DFT results

Q: What does r²SCAN give for interstitial C next to interstitial H in 4H-SiC in P63mc (in its lowest form at each charge) (remark: not checked against measurements)?
A: The lowest diagonal component of the elastic dipole tensor in its principal axes, for charge state +1 and a Fermi level at the valence band edge (positive if it swells the crystal) is 11.8 eV, the intermediate principal double-force moment of the defect (elastic dipole, positive = expansive), charge +1, Fermi level at the top of the valence band is 15.3 eV and the largest principal value of the elastic dipole tensor in charge state +1 with the Fermi level at the VBM (positive for lattice expansion) is 30.9 eV.

Q: What does DD-r2SCAN give for an Al-for-Sn substitution in rutile SnO2 (in its lowest form at each charge) (remark: the supercell may bias an open shell's anisotropy; not checked against measurements)?
A: The lowest principal elastic dipole moment at charge 0 (positive sign: defect expands the lattice) is -14.3 eV, the intermediate eigenvalue of the elastic dipole tensor in charge state 0 (positive for lattice expansion) is -12.5 eV and the largest eigenvalue of the defect force-dipole tensor at charge 0 (positive when the defect expands the lattice) is -2.3 eV.

Task: estimate the HSE result for an In monovacancy adjacent to a Mg-for-In substitution in bixbyite In2O3 (in the lowest form on its migration path) (remark: the pair may not be bound; a rival form or path lies close; not checked against measurements).
Answer: lowest diagonal component of the elastic dipole tensor in its principal axes, for charge state -4 and a Fermi level at the valence band edge (positive if it swells the crystal) 7.0 eV, intermediate principal double-force moment of the defect (elastic dipole, positive = expansive), charge -4, Fermi level at the top of the valence band 7.9 eV and largest principal value of the elastic dipole tensor in charge state -4 with the Fermi level at the VBM (positive for lattice expansion) 13.4 eV

Task: estimate the HSE result for an O monovacancy in InGaZnO4 in P2/m (with its cations ordered, in its lowest form at each charge) (remark: not checked against measurements).
Answer: lowest principal elastic dipole moment at charge 0 (positive sign: defect expands the lattice) -7.8 eV, intermediate eigenvalue of the elastic dipole tensor in charge state 0 (positive for lattice expansion) -7.7 eV and largest eigenvalue of the defect force-dipole tensor at charge 0 (positive when the defect expands the lattice) -1.8 eV